First-principles data

Within the study of doping limits (r²SCAN+rVV10, against HSE06's band edges), Ag1 Al1 Cd2 Se4 (space group No. 121) is found to have an n-type pinning energy below the CBM of 0.35 eV, an E_pin(p-type) − E_VBM of 0.58 eV and a larger of the n-type and p-type doping limits of 0.58 eV.

Os1 Si2 (space group No. 64) was studied in the study of doping limits (r²SCAN, against HSE06's band edges), where its n-type pinning energy below the CBM equals -0.04 eV, its E_pin(p-type) − E_VBM equals -0.51 eV and its min(n-type doping limit below CBM, p-type doping limit above VBM) equals -0.51 eV.

Within the study of doping limits (r²SCAN, against HSE06's band edges), H3 N1 Na1 O3 P1 (space group No. 173) is found to have an n-type pinning energy below the CBM of 2.41 eV and an E_pin(p-type) − E_VBM of 2.11 eV.

Within the study of doping limits (r²SCAN, against HSE06's band edges), Al2 O4 Sr1 (space group No. 4) is found to have an n-type pinning energy below the CBM of -0.35 eV.